Computed values

When one impact of a neutral 25 eV Cl atom on free monolayer of h-BN (incident along the normal, on a line that passes 0.71 Å from B at the top and 0.73 Å from N at the top, slab at 0 K) is calculated with r²SCAN molecular dynamics (remark: not checked against measurements; an atom too slow to escape was removed all the same; one trajectory, not a mean), the number of the slab's bonds left broken is 0.00.
We ran r²SCAN molecular dynamics on one impact of a neutral 25 eV He atom on bare W(100) slab (normal incidence, impact line 1.18 Å from one top W atom and 1.79 Å from another top W atom, slab at 0 K) (remark: not checked against measurements; one trajectory, not a mean) and found that its number of the slab's bonds left broken is 0.00.
We ran r²SCAN molecular dynamics on one impact of a neutral 25 eV Ar atom on β-Si3N4(0001) with 6.0 NH2 and 6.0 NH per nm², after 4.0 exchanges per nm² of NH2 for Cl (incident along the normal, on a line that passes 1.45 Å from Cl 0.3 Å above the top and 1.65 Å from H 0.8 Å below the top, slab at 0 K) (remark: not checked against measurements; one trajectory, not a mean) and found that its number of the slab's bonds left broken is 0.00.
When one impact of a neutral 25 eV Ar atom on monolayer WSe$_2$ (perpendicular impact, aimed 1.12 Å laterally from a surface Se at the very top and 1.16 Å from a W atom 1.7 Å beneath the top, 0 K slab) is calculated with RPBE molecular dynamics (remark: not checked against measurements; one trajectory, not a mean), the number of the slab's bonds left broken is 0.00.
We ran r²SCAN molecular dynamics on one impact of a neutral 25 eV H atom on self-standing graphene sheet (normal incidence, impact line 1.10 Å from one top C atom and 1.11 Å from another top C atom, slab at 0 K) (remark: not checked against measurements; one trajectory, not a mean) and found that its number of the slab's bonds left broken is 0.00.
When one impact of a neutral 25 eV He atom on dimerized Si(100) (2×1) with a single H chemisorbed on every dimer atom (at normal incidence onto a 0 K slab, aimed 0.1 Å from the highest Si, flight line 0.58 Å from H (height 1.4 Å above the top) and 0.10 Å from Si (at the top)) is calculated with r²SCAN molecular dynamics (remark: not checked against measurements; a longer run might end differently; one trajectory, not a mean), the number of the slab's bonds left broken (between the atoms that remain, after relaxing) is 1 and the number of new bonds in the slab (between the atoms that remain, after relaxing) is 1.
When one impact of a neutral 25 eV Xe atom on p(2×1)-O/Mo(110) with O at 0.5 ML in 3-fold hollow sites (incident along the normal, on a line that passes 0.97 Å from Mo 0.1 Å below the top and 1.70 Å from Mo at the top, slab at 0 K) is calculated with r²SCAN molecular dynamics (remark: not checked against measurements; one trajectory, not a mean), the number of the slab's bonds left broken (between the atoms that remain, after relaxing) is 1 and the number of new bonds in the slab (between the atoms that remain, after relaxing) is 1.
When one impact of a neutral 25 eV Ar atom on clean TiN(100) surface (0° incidence, targeted 0.1 Å from the highest atom, which is N, passing 0.10 Å from N level with the top and 0.10 Å from Ti 2.2 Å under the top, 0 K slab) is calculated with r²SCAN molecular dynamics (remark: not checked against measurements; one trajectory, not a mean), the number of the slab's bonds left broken is 0.00.
When one impact of a neutral 25 eV Ar atom on AlN(0001), with NH2 on three in four of the top Al atoms and NH3 on the rest (incident along the normal, on a line that passes 0.88 Å from H 0.5 Å above the top and 0.77 Å from H 0.3 Å above the top, slab at 0 K) is calculated with r²SCAN molecular dynamics (remark: not checked against measurements; one trajectory, not a mean), the number of the slab's bonds left broken is 0.00.
We ran r²SCAN molecular dynamics on one impact of a neutral 15 eV Ar atom on bare Ge(100), with buckled dimers (p(2×2)) (incident along the normal, aimed at a point 0.1 Å from the highest Ge atom, on a line that passes 0.10 Å from Ge at the top and 1.87 Å from Ge 1.6 Å below the top, slab at 0 K) (remark: not checked against measurements; the slab is thin for this impact; not converged with the k-mesh; one trajectory, not a mean) and found that its number of the slab's bonds left broken (between the atoms that remain, after relaxing) is 5 and its number of new bonds in the slab (between the atoms that remain, after relaxing) is 11.
We ran r²SCAN molecular dynamics on one impact of a neutral 35 eV Ar atom on fluorinated monoclinic HfO2(-111), with 18.3 F per nm² (incident along the normal, aimed at a point 0.1 Å from the highest atom, which is F, on a line that passes 0.08 Å from F 1.8 Å above the top and 0.69 Å from Hf at the top, slab at 0 K) (remark: not checked against measurements; one trajectory, not a mean) and found that its number of the slab's bonds left broken (between the atoms that remain, after relaxing) is 7 and its number of new bonds in the slab (between the atoms that remain, after relaxing) is 6.